{"formula": "W4Mo", "sg": "C2/m", "xc": "GGA-PBE", "enthalpy of formation [eV per atom]": 0.00}
{"formula": "CrVP2Se8", "sg": "No. 5", "case": "ultrathin sheet, layer number N = 1", "xc": "r2SCAN+rVV10", "enthalpy of formation [eV per atom]": -0.38}
{"formula": "TiPS3", "sg": "No. 148", "case": "ultrathin sheet, layer number N = 1", "xc": "r2SCAN meta-GGA", "remark": "doubtful: it includes the strain energy of another functional's geometry", "enthalpy of formation [eV per atom]": -0.84}
{"formula": "intermetallic Ru2Ni2Cu", "sg": "No. 12", "xc": "PET-OMat-S (machine-learned potential)", "enthalpy of formation [eV per atom]": 0.14}
{"formula": "FeGeSi", "sg": "Ima2", "xc": "GGA-PBEsol", "enthalpy of formation [eV per atom]": -0.26}
{"formula": "Ga2In2P3As", "sg": "No. 8", "xc": "GGA-PBEsol", "enthalpy of formation [eV per atom]": -0.27}
{"formula": "Ti2W2S5Te3", "sg": "No. 8", "xc": "r2SCAN+D3(BJ)", "enthalpy of formation [eV per atom]": -0.85}
{"formula": "SnSb2Te4", "sg": "No. 166", "case": "ultrathin sheet, layer number N = 1", "xc": "PET-OMat-S (machine-learned potential)", "remark": "doubtful: it includes the strain energy of another functional's geometry", "enthalpy of formation [eV per atom]": -0.18}